BeF2 (P6322) by r2SCAN -> calculated bandgap energy 8.84 eV
Rb2Al2Se3S (C2) by HSEsol -> calculated bandgap energy 3.07 eV